Calculated properties

Compound & Symmetry & Theory & L* value & CIE a* & Yellowness (b*) & C* (CIELAB color) \\
\hline
Nb$_2$Fe$_5$SiB$_2$ & P4/mbm & r²SCAN & 79 & -1 & 0.00 & 1 \\
RuPtGaAl & Pmmm & r²SCAN & 75 & -3 & 5 & 6 \\